Simulation summary

With r2SCAN molecular dynamics, we obtain for the recoil ejection of Mg from the surface of initially bare MgO(100), then modified (O replaced by 2 Cl: 5.7 per nm²) (kick along the outward normal to the Mg atom, which has 6 Mg-Cl bonds to the surface and lies 1.42 Å below the highest atom, 1.41 nm² cell at 0 K, one trajectory after a recoil of 11.52 eV) a potential energy gain after 44.86 fs of 6.88 eV, a potential energy gain after 55.12 fs of 7.70 eV, a potential energy gain after 64.77 fs of 8.24 eV, a potential energy gain after 77.98 fs of 8.75 eV, a potential energy gain after 93.4 fs of 9.18 eV and a potential energy gain after 107.96 fs of 9.40 eV.
With RPBE on r2SCAN geometries, we obtain for Ni-site Sn in amorphous Ni$_{50}$Ta$_{50}$ (mean over sites) (remark: not checked against measurements; a learned potential made the glass; only 2 sites gave a value; sites were chosen for an easy hop of the host's atom) an energy gained on bringing a Ni vacancy from far away to a neighbouring site of 0.34 eV.
With r2SCAN+rVV10, we obtain for one Kr atom in amorphous phase of MgAl$_{2}$O$_{4}$ (at one cell's bottleneck, in a ring of 5 Al, 1 Mg and 6 O atoms, centred 1.3 Å from the nearest atom of the undisturbed glass, closest contact Kr to O 2.50 Å, at the transition state) (remark: a learned potential made the glass; bonds of the glass change; a lower path may be missing) a highest harmonic normal-mode frequency of the gas species with the glass network fixed of 230 cm^-1 and a rigid-host harmonic frequency ω of guest mode 2 (in descending order of frequency) of 140 cm^-1.
Calculations on Y on Al's site next to Zn on Al's site in alpha-Al2O3 in R-3c (charge +2, spin 3/2, about C1 symmetry, nucleus: O with 3 Al at 1.91 to 2.13 Å, with the most spin) with DD-PBE0 on HSE06 geometries (remark: the ground state is unsure) yield an isotropic ¹⁷O HFCC of -18.9 MHz, an anisotropic ¹⁷O hyperfine coupling constant b (A∥ = a + 2b) of -40.3 MHz, an oxygen-17 quadrupole coupling constant (QCC) of -13.0 MHz and a spin-up minus spin-down electron count in the atom's Voronoi cell of 0.779 electrons.